Crystal	Space group	Case	Method	Computed bandgap [eV]
Sr3In(BO3)3	R-3	-	HSE06	5.60
Cd7Al8SnSb8Te8	P1	-	HSEsol	1.17
Ga2Ti2O7	P2/m	-	HSE06	3.87
Bi8Se3	R-3m	-	HSE06	0.00
Pb4Bi2S7	Cmcm	-	r²SCAN+rVV10	0.84
K2MnV2O7	P-421m	-	r²SCAN+U	2.45
SrEuMnO4	I4mm	-	r²SCANh	0.00
ZnBe2Se3	Cc	start: r²SCAN	GW (G0W0@r²SCAN)	4.14
double perovskite LiLa2TaO6	-	-	HSEsol	5.61
InSbSe	Pnma	-	HSE06	1.46
Cu8Zn16Al7BS32	I-42m	-	B3LYP	3.15
ordered Mg0.25Hg0.25Cd0.5Se	I-42m	-	HSE06	1.61